DFT results

Hf2MnCo2 (space group Immm)
functional: r²SCAN
principal EFG component V_zz at the Hf site: -7.87 ×10²¹ V/m²
asymmetry parameter η of the Hf EFG tensor: 0.24
magnitude of the Hf quadrupole coupling constant: 641 MHz
highest nuclear quadrupole resonance frequency of hafnium: 137 MHz
principal EFG component V_zz at the Mn site: 8.54 ×10²¹ V/m²
asymmetry parameter η of the Mn EFG tensor: 0.33